Calculated properties

* Sr2AuSb (P4/mmm): PBEsol longitudinal sound velocity vl (polycrystalline) 3.216 km/s, transverse acoustic velocity vT in polycrystalline form 1.797 km/s, Debye temperature from elastic constants 193.1 K
* Ta2Nb4Mo5W (I4/mmm): PBEsol longitudinal sound velocity vl (polycrystalline) 5.500 km/s, transverse acoustic velocity vT in polycrystalline form 2.727 km/s, Debye temperature from elastic constants 359.2 K
* monoclinic MgCd3TeS2Se (Pm, #6): PBEsol longitudinal sound velocity vl (polycrystalline) 3.857 km/s, transverse acoustic velocity vT in polycrystalline form 1.766 km/s, Debye temperature from elastic constants 196.8 K
* cubic YPd7 (Fm-3m, #225): GFN1-xTB (tight binding) longitudinal sound velocity vl (polycrystalline) 4.034 km/s, transverse acoustic velocity vT in polycrystalline form 1.760 km/s, Debye temperature from elastic constants 231.6 K
* Ti4TaWAl6 (C2/m): HSE06 longitudinal sound velocity vl (polycrystalline) 6.280 km/s, transverse acoustic velocity vT in polycrystalline form 3.555 km/s, Debye temperature from elastic constants 468.6 K
* Ba2TiNbO6 (Fm-3m): MACE-MPA-0 (machine-learned potential) longitudinal sound velocity vl (polycrystalline) 6.656 km/s, transverse acoustic velocity vT in polycrystalline form 3.767 km/s, Debye temperature from elastic constants 520.0 K
* orthorhombic Y2Fe2Ga (Immm, #71): PBEsol longitudinal sound velocity vl (polycrystalline) 4.681 km/s, transverse acoustic velocity vT in polycrystalline form 2.366 km/s, Debye temperature from elastic constants 301.7 K
* orthorhombic Zr2MnVPt4 (Cmmm, #65): PBEsol (remark: doubtful) longitudinal sound velocity vl (polycrystalline) 4.621 km/s, transverse acoustic velocity vT in polycrystalline form 2.443 km/s, Debye temperature from elastic constants 324.6 K